First-principles data

r2SCAN run on CuMg9O10 (copper magnesium oxide) [C2/m], (113)-oriented surface, top layer CuMg9O10, then CuMg9O10 finished: half the trace of the surface stress tensor (tensile positive) = 4.5 N/m
r2SCAN+rVV10 run on Sr3GaP3 (strontium gallium phosphide) [Cmce], (201)-oriented surface, top layer Sr, then P, P, Sr and Ga finished: half the trace of the surface stress tensor (tensile positive) = 0.6 N/m
r2SCAN run on Sc4In2O [I4/mmm], (101) surface, ending in half a plane of ScO over Sc finished: half the trace of the surface stress tensor (tensile positive) = -0.6 N/m
r2SCAN run on Pd5As [C2/m], (001) surface, ending in half a plane of Pd over Pd finished: half the trace of the surface stress tensor (tensile positive) = 0.6 N/m
r2SCAN run on α-MnAs [P63/mmc], (0001) surface, ending in half a plane of Mn over As finished: half the trace of the surface stress tensor (tensile positive) = 0.8 N/m
r2SCAN run on MnRuO4 [I41md], (100) surface, ending in O over MnRuO2 finished: half the trace of the surface stress tensor (tensile positive) = 1.1 N/m
r2SCAN run on Sr2Fe2OSe2F2 (101) [I4/mmm], top layer a half layer of Fe, then Se finished: half the trace of the surface stress tensor (tensile positive) = -0.4 N/m
r2SCAN run on FeNi4 [I4/m], (101) surface, ending in half a plane of Fe over Ni finished: half the trace of the surface stress tensor (tensile positive) = 1.7 N/m
r2SCAN run on ScZr2Ni4Si4 (scandium zirconium nickel silicide) [Immm], (100)-oriented surface, top layer ScZr2Ni4Si4, then ScZr2Ni4Si4 finished: half the trace of the surface stress tensor (tensile positive) = 2.2 N/m
r2SCAN run on LaCu2Si2 (lanthanum copper silicide) [I4/mmm], (001)-oriented surface, top layer a half layer of La, then Si finished: half the trace of the surface stress tensor (tensile positive) = 0.7 N/m
r2SCAN run on CuCo(PO4)2 (010) [P2_1/m], top layer O, then O and CuCoP2O4 finished: half the trace of the surface stress tensor (tensile positive) = 2.0 N/m
r2SCAN run on Ba6Ge5N2 [Pmmn], (001) surface, ending in 2 Ba over Ge finished: half the trace of the surface stress tensor (tensile positive) = 0.8 N/m